Calculated properties

Within HSE06 ΔSCF on r2SCAN+rVV10 geometries, a surface O atom (bonded to 2 Si, and to Ru of the adsorbate; 2.1 Å below the adsorbate-free surface's top heavy atom) beside the adsorbed product of the step O-Ru(C5H5)* + H2 → O-RuH* + CpH (earlier: RuCp2 binds at O-H and loses Cp as CpH) on low-cristobalite SiO2 (101) facet terminated by single silanols at 4.9/nm² (coverage 0.61 per nm²) (remark: its lab check passed, but had no case like this; the product may have lower forms) is found to have an O 1s BE (vs. E_vac of the adsorbate-free surface, one-point calibration to experiment) of 537.88 eV and an O 1s binding energy shift relative to the substrate peak of -0.08 eV.